{"compound": "Hf6NO", "space_group": "#148", "method": "BLYP", "remark": "doubtful: it includes the strain energy of another functional's geometry", "formation enthalpy [eV per atom]": -1.11}
{"compound": "Co4Ni3Ir", "space_group": "P2/m", "method": "SevenNet-l3i5 (machine-learned potential)", "formation enthalpy [eV per atom]": 0.04}
{"compound": "CaZnSn", "space_group": "#194", "method": "HSE06", "formation enthalpy [eV per atom]": -0.52}
{"compound": "Hf2VPt", "space_group": "#123", "method": "HSE06", "formation enthalpy [eV per atom]": -0.55}
{"compound": "Sb2S2Se", "space_group": "I41md", "method": "PBEsol", "formation enthalpy [eV per atom]": -0.06}
{"compound": "Ga6BP6Sb", "space_group": "#160", "method": "PET-OMat-S (machine-learned potential)", "formation enthalpy [eV per atom]": -0.21}
{"compound": "Zr3Pt2Ni", "space_group": "P21/m", "method": "HSE06", "formation enthalpy [eV per atom]": -0.98}
{"compound": "LuBiO2", "space_group": "#166", "method": "r2SCAN", "formation enthalpy [eV per atom]": -2.60}
{"compound": "CoCuSb3", "space_group": "#186", "method": "SCAN+rVV10", "remark": "doubtful: it includes the strain energy of another functional's geometry", "formation enthalpy [eV per atom]": 0.08}
{"compound": "ScO3", "space_group": "#63", "method": "PBEsol", "formation enthalpy [eV per atom]": -2.06}
{"compound": "NbZrGe2O8", "space_group": "#111", "method": "revTPSS", "remark": "doubtful: it includes the strain energy of another functional's geometry", "formation enthalpy [eV per atom]": -2.11}
{"compound": "Ti3PbO", "space_group": "#221", "method": "MS-B86bl", "remark": "doubtful", "formation enthalpy [eV per atom]": -1.00}